TiMoS4 (Cm), sheet, 1 layer | BEEF-vdW | computed minimum vertical band gap: 0.181 eV